Ti₅Ge₄ in Pnma, (100) face, Ge-terminated, with 2 Ti and 2 Ti beneath by DFT (r2SCAN) -> work function 4.0 eV
Zn₃Pt₂NiY₃ in P6̄2m, (101̄0) face, Pt-terminated, with Y beneath by DFT (r2SCAN) -> work function 3.6 eV
YbLiAs in Pnma, (101) face, Li-terminated, with As beneath by DFT (r2SCAN) -> work function 2.9 eV
CaNi12B6 in R-3m, (10-11) surface, ending in half a plane of Ca over 2 Ni by DFT (r2SCAN) -> work function 3.9 eV
cubic perovskite SrFeO3 in Pm-3m, (100) surface, ending in FeO2 over SrO by DFT (r2SCAN) -> work function 6.0 eV
CuNi₂Ti in Pmmn, (001) face, Ti-terminated, with Cu beneath by DFT (r2SCAN) -> work function 4.3 eV
Ag₂CeGe₂ in I4/mmm, (101) face, Ce-terminated, with Ag beneath by DFT (r2SCAN) -> work function 2.3 eV
ordered ZnSn₀.₅Si₀.₅P₂ in I4̄, (101) face, terminated by half a layer of Zn, with P beneath by DFT (r2SCAN) -> work function 4.9 eV
Ga₇MgLa₂ in P4̄m2, (112) face, terminated by 2 Ga, with La₂MgGa₃ beneath by DFT (r2SCAN) -> work function 4.0 eV
Ag₃Ca₅ in I4/mcm, (110) face, terminated by 2 Ca, with Ca₂Ag₂ beneath by DFT (r2SCAN) -> work function 2.8 eV
CrMoY₂Si₂C in Cm, (201̄) face, Cr-terminated, with Si beneath by DFT (r2SCAN) -> work function 4.3 eV
Al₄Co₅Si in P4/mmm, (001) face, terminated by half a layer of Si, with Co beneath by DFT (r2SCAN) -> work function 4.7 eV
Ti4ZnN2 in Cmcm, (010) surface, ending in 2 Ti over Ti by DFT (r2SCAN) -> work function 3.8 eV
Zr3Ta3N in Fd-3m, (100) surface, ending in Zr over 2 Ta by DFT (r2SCAN) -> work function 3.8 eV
Ni₂Sc₃Si₄ in Pnma, (100) face, terminated by half a layer of Sc, with Sc beneath by DFT (r2SCAN) -> work function 3.5 eV
Au₄PdSr in P6̄m2, (101̄0) face, Au-terminated, with 2 Au beneath by DFT (r2SCAN) -> work function 5.0 eV
Ir₃SmB₂ in P6/mmm, (101̄1) face, Ir-terminated, with B beneath by DFT (r2SCAN) -> work function 4.4 eV
Ru₃W in P6₃/mmc, (101̄0) face, terminated by 2 Ru, with WRu beneath by DFT (r2SCAN) -> work function 4.8 eV
Ba2As in I4/mmm, (001) surface, ending in Ba over As by r2SCAN+rVV10 -> work function 1.7 eV
α-Co₂Si, (001) face, Co-terminated, with Si beneath by DFT (r2SCAN) -> work function 4.6 eV
Cu₄CaP₃ in P4/mmm, (100) face, Cu₂P₂-terminated, with CaCu₂P beneath by DFT (r2SCAN) -> work function 4.9 eV
TiNbGaC in P-6m2, (10-11) surface, ending in half a plane of C over Ga and Ti by DFT (r2SCAN) -> work function 4.3 eV
CuDySi in P6₃/mmc, (101̄0) face, terminated by 2 Dy, with CuSi beneath by DFT (r2SCAN) -> work function 2.7 eV
fluorite-type CoSi2 in Fm-3m, (110) surface, ending in CoSi2 over CoSi2 by DFT (r2SCAN) -> work function 5.0 eV; vs experimental value: CoSi2 (Fm-3m): work function = 4.4 eV (approximate mid-value of reported values)